Simulation summary

- Al2AsSb (R3m): SevenNet-l3i5 (machine-learned potential) (remark: without LO-TO splitting) maximum zone-center phonon frequency (no LO-TO splitting) 348 1/cm
- L12 LuGa3: PET-OMat-S (machine-learned potential) lowest optical-branch frequency at the BZ center (negative for an imaginary mode) 84.49 1/cm
- ZnGaAlO4 (Imma, no. 74), (100) biaxial strain, ε = +4.5%: r²SCAN+rVV10 theoretical energy band gap 3.09 eV
- gamma-Si3N4 (Fd-3m), +1.5% biaxial strain in the (001) plane: HSE06@PBE theoretical energy band gap 4.44 eV [lab value: unstrained Si3N4 (c (cubic), Fd-3m): band gap 4.8 eV]
- Zn2PI, sheet: HSE06@PBE theoretical lowest direct band-gap energy E_dir 2.124 eV
- In4Sb3P (P-43m, no. 215): DFT (LDA) average volume per atom 31.4 Å³ per atom
- W2MoSi6 (C2/m, no. 12), uniaxial [001] strain of +1.2%: DFT-PBE (remark: doubtful) density of states N(E) averaged over approximately E_F ± 0.2 eV 0.090 states/eV per atom
- CuAu (P4/mmm), on the lattice of CuIn: DFT-PBE avg. NN distance r_NN 2.873 Å, mean distance d_avg of the 12 nearest atoms from the Au site 2.948 Å
- CoAgCu2 (C2/m, no. 12): DFT (LDA) magnetic moment 0.38 μB/atom
- Ti4IrNi3Si4 (Pm): r²SCAN+rVV10 (remark: doubtful: it includes the strain energy of another functional's geometry) E_f -0.92 eV/atom
- Sn3Ge2 (P4/mbm): DFT-PBE (remark: without LO-TO splitting) maximum zone-center phonon frequency (no LO-TO splitting) 123 1/cm
- In2Cd (I4/mmm): DFT-PBEsol density of states N(E) averaged over approximately E_F ± 0.2 eV 0.418 states/eV per atom